DFT results

According to RPBE on r2SCAN geometries, a recoiling C atom in SiC (space group F-43m) (bonded to 4 Si, 184-atom cell at 0 K, kicked along [0.32 -0.48 1], 26° from pointing at a bonded neighbour, on a line that passes 0.8 Å from the Si atom 1.7 Å ahead, one trajectory after a recoil of 39.1 eV) (remark: not checked against measurements) has an excess energy of the relaxed damaged cell over the undamaged cell of 10.95 eV.

At the PBEsol on r2SCAN geometries level, a recoiling O atom in MgO (space group Fm-3m) (bonded to 6 Mg, 184-atom cell at 0 K, kicked along [-0.24 -0.73 1], 37° from pointing at a bonded neighbour, on a line that passes 0.7 Å from the O atom 2.9 Å ahead, one trajectory after a recoil of 24.8 eV) (remark: not checked against measurements) shows an excess energy of the relaxed damaged cell over the undamaged cell of 9.19 eV.

At the PBEsol on r2SCAN geometries level, the N primary knock-on atom (PKA) in Si3N4 (single run in a 182-atom β-Si3N4 supercell at 0 K, primary knock-on atom on a threefold axis with 3 Si nearest neighbours, launched with 17.2 eV roughly 3° off [0001], 87° from head-on with one of them, on a line missing the N atom 2.9 Å ahead by 0.1 Å) (remark: not checked against measurements) shows an excess energy of the relaxed damaged cell over the undamaged cell of 9.64 eV.

According to PBEsol on r2SCAN geometries, the Si primary knock-on atom (PKA) in ordered Si0.5Ge0.5 (space group F-43m) (E_PKA = 20.6 eV, one run, T = 0 K, 144 atoms, CN = 4 (Ge), initial velocity ≈3° off [110] and 38° off the PKA→bonded neighbor vector, impact parameter b = 0.2 Å to Si 3.9 Å ahead) (remark: not checked against measurements) has an excess energy of the relaxed damaged cell over the undamaged cell of 5.36 eV.

According to r2SCAN molecular dynamics, a recoiling Ge atom in Ge (space group Fd-3m) (bonded to 4 Ge, 144-atom cell at 0 K, kicked along [-0.04 -0.73 1], 35° from pointing at a bonded neighbour, on a line that passes 0.6 Å from the Ge atom 4.0 Å ahead) (remark: not checked against measurements) has a stored energy of the relaxed damage for a recoil energy of 51.4 eV of 6.24 eV.

At the r2SCAN meta-GGA level, the N primary knock-on atom (PKA) in aluminum nitride (AlN) (space group P63mc) (wurtzite, PKA bonded to 4 Al, 192-atom supercell at 0 K, launched away from a bonded neighbor about 3° off that bond axis, 68° from the direction to a bonded neighbor, 106° from the c axis, impact parameter 1.4 Å with the N atom 4.1 Å ahead, single trajectory at a PKA energy of 22.6 eV) (remark: not checked against measurements) shows an excess energy of the relaxed damaged cell over the undamaged cell of 9.75 eV.

At the r2SCAN molecular dynamics level, a recoiling O atom in SiO2 (α-quartz structure, bonded to 2 Si, 180-atom cell at 0 K, kicked along [-0.02 0.02 0.01 -1], 43° from pointing at a bonded neighbour, on a line that passes 1.1 Å from the Si atom 1.2 Å ahead) (remark: not checked against measurements) shows a stored energy of the relaxed damage for a recoil energy of 22.6 eV of 9.24 eV and a stored energy of the relaxed damage for a recoil energy of 24.8 eV of 7.56 eV.

According to HSE06 on r2SCAN geometries, the Al primary knock-on atom (PKA) in aluminum oxide (Al2O3) (α-Al2O3 structure type, 6 coordinating O atoms, supercell of 190 atoms at 0 K, launched along [0.57 0.43 -1 -0.31] with 39.1 eV of kinetic energy, 3° from the vector to a coordinating atom, O atom 1.9 Å ahead lying 0.1 Å off the recoil line, individual trajectory) (remark: not checked against measurements) has an excess energy of the relaxed damaged cell over the undamaged cell of 11.22 eV.

At the PBEsol on r2SCAN geometries level, the C primary knock-on atom (PKA) in C (space group Fd-3m) (184-atom simulation box at 0 K, one trajectory at recoil energy 56.3 eV, 4 bonded C neighbours, knock-on along [-1 -0.48 0.9] at 16° to the direction towards one of them, C atom 1.5 Å forward along the recoil axis and 0.4 Å off it) (remark: not checked against measurements; run without spin, though a magnetic state lies lower) shows an excess energy of the relaxed damaged cell over the undamaged cell of 15.77 eV.

According to r2SCAN meta-GGA, the O primary knock-on atom (PKA) in hafnium oxide (HfO2) (monoclinic baddeleyite structure, axes a < b < c, β = 99°, bonded to 4 Hf, 192-atom cell at 0 K, kicked about 3° off the line of one of its bonds, towards that neighbour, 3° from pointing at a bonded neighbour, 53° from the c axis, on a line that passes 0.1 Å from the Hf atom 2.1 Å ahead, one trajectory after a recoil of 35.7 eV) (remark: not checked against measurements) has an excess energy of the relaxed damaged cell over the undamaged cell of 4.92 eV.

At the PBEsol on r2SCAN geometries level, the O primary knock-on atom (PKA) in Si2N2O (sinoite structure, c < b < a, PKA bonded to 2 Si, 200-atom supercell, 0 K, recoil direction about 3° from [0-10] and 100° from the direction to a bonded neighbor, single trajectory, PKA energy 13.1 eV) (remark: not checked against measurements) shows an excess energy of the relaxed damaged cell over the undamaged cell of 6.73 eV.